| Formula | Space group | Functional | V/N [A^3/atom] |
|---|---|---|---|
| ordered Zn0.6Cd0.4S0.8Te0.2 | Imm2 | PET-OMat-S (machine-learned potential) | 24.2 |